formula  symmetry  theory  result
orthorhombic VSnF4  Cmmm  r²SCAN+U  Vzz(Sn) 1.06 ×10²¹ V/m²; ηQ(Sn) 0.67; Vzz(V) -2.93 ×10²¹ V/m²; ηQ(V) 0.86; magnitude of e²qQ/h at the V site 3.69 MHz; highest V NQR frequency 0.728 MHz
tetragonal AlCu3Sr2Ge4  P-4m2  r2SCAN meta-GGA  Vzz(Sr) 2.76 ×10²¹ V/m²; ηQ(Sr) 0.40; magnitude of e²qQ/h at the Sr site 20.3 MHz; highest Sr NQR frequency 3.34 MHz; Vzz(Al) -1.10 ×10²¹ V/m²; ηQ(Al) 0.00
Rb2Zn(N3)4  Pca21  r2SCAN meta-GGA  Vzz(Zn) 4.83 ×10²¹ V/m²; ηQ(Zn) 0.92; magnitude of e²qQ/h at the Zn site 14.3 MHz; highest Zn NQR frequency 3.82 MHz
orthorhombic ZnRh2Sr2  Immm  r2SCAN meta-GGA  Vzz(Zn) 8.76 ×10²¹ V/m²; ηQ(Zn) 0.55; magnitude of e²qQ/h at the Zn site 25.8 MHz; highest Zn NQR frequency 7.37 MHz